Calculations on rhombohedral La3MgNi8 (R3m, rhombohedral) with DFT-r2SCAN yield an E_f of -0.26 eV/atom.
With r2SCAN+rVV10, we obtain for orthorhombic In3Se (Imma, orthorhombic) an E_f of -0.26 eV/atom.
Calculations on orthorhombic Eu3AsSe2 (Immm, orthorhombic) with r2SCAN+rVV10 yield an E_f of -2.07 eV/atom.
With r2SCAN+rVV10, we obtain for monoclinic Cs2Rb3NpS6 (C2/m, monoclinic) an E_f of -1.30 eV/atom.
With r2SCAN+U, we obtain for Co3OF5 (P21) an E_f of -2.09 eV/atom.
Calculations on monoclinic K2TcI4Cl2 (C2/m, monoclinic) with r2SCAN+rVV10 yield an E_f of -1.16 eV/atom.
Calculations on rhombohedral erbium trialuminide (R-3m, rhombohedral) with DFT-r2SCAN yield an E_f of -0.46 eV/atom.
With r2SCAN+rVV10, we obtain for monoclinic Ba2PtGaN (P21/m, monoclinic) an E_f of -0.80 eV/atom.
Calculations on monoclinic NiPdNbTe3 (P21/m, monoclinic) with r2SCAN+rVV10 yield an E_f of -0.46 eV/atom.
Calculations on rhombohedral K2AgSn3S8 (R3m, rhombohedral) with r2SCAN+rVV10 yield an E_f of -0.68 eV/atom.
With DFT-r2SCAN, we obtain for La6MgRu2 (C2/m) an E_f of -0.23 eV/atom.
With DFT-r2SCAN, we obtain for tetragonal NaLaTe2O8 (I-4, tetragonal) an E_f of -1.77 eV/atom.
Calculations on Te (Pm-3m) with r2SCAN+rVV10 yield an E_f of 0.06 eV/atom. As measured, Te (amorphous) has a formation enthalpy of 2.7 kcal/mol (298 K).
Calculations on tetragonal PbPdCl4 (I-4m2, tetragonal) with r2SCAN+rVV10 yield an E_f of -1.02 eV/atom.
With DFT-r2SCAN, we obtain for orthorhombic Ca2Ir2Cu (Immm, orthorhombic) an E_f of -0.41 eV/atom.
With DFT-r2SCAN, we obtain for CsAu2F7 (C2/c) an E_f of -1.65 eV/atom.
Calculations on SrCa3Al8 (R3m) with DFT-r2SCAN yield an E_f of -0.34 eV/atom.
Calculations on orthorhombic SrCu2TiS4 (I222, orthorhombic) with DFT-r2SCAN yield an E_f of -1.23 eV/atom.
Calculations on orthorhombic Zr2ZnIn3 (Cmmm, orthorhombic) with DFT-r2SCAN yield an E_f of -0.40 eV/atom.
With DFT-r2SCAN, we obtain for monoclinic Nd4Mg7Ge6 (C2/m, monoclinic) an E_f of -0.64 eV/atom.
With DFT-r2SCAN, we obtain for monoclinic Sc3Hf2TiN6 (C2/m, monoclinic) an E_f of -2.09 eV/atom.
Calculations on monoclinic EuMnI4 (P2/m, monoclinic) with r2SCAN+U+rVV10 yield an E_f of -1.32 eV/atom.
Calculations on triclinic Zn3In5 (P-1, triclinic) with DFT-r2SCAN yield an E_f of 0.06 eV/atom.
With DFT-r2SCAN, we obtain for tetragonal ScRuSb2 (P4/nmm, tetragonal) an E_f of -0.57 eV/atom.
With DFT-r2SCAN, we obtain for orthorhombic MgZr3PdPt2Al2 (Amm2, orthorhombic) an E_f of -0.93 eV/atom.
Calculations on Cs3LiP2O7 (C2221) with DFT-r2SCAN yield an E_f of -2.46 eV/atom.
With r2SCAN+rVV10, we obtain for C4H12BN (P-1) an E_f of -0.21 eV/atom.
Calculations on Cs3Ca2I2Br5 (I4/mmm) with r2SCAN+rVV10 yield an E_f of -2.13 eV/atom.
With DFT-r2SCAN, we obtain for trigonal Ca3Pt9SiB2 (P-3m1, trigonal) an E_f of -0.79 eV/atom.
Calculations on MoNiPt2 (Pmmn) with DFT-r2SCAN yield an E_f of -0.28 eV/atom.
Calculations on monoclinic Zn2Sn3O8 (C2/m, monoclinic) with DFT-r2SCAN yield an E_f of -1.69 eV/atom.
Calculations on hexagonal CaY3 (P-6m2, hexagonal) with DFT-r2SCAN yield an E_f of 0.04 eV/atom.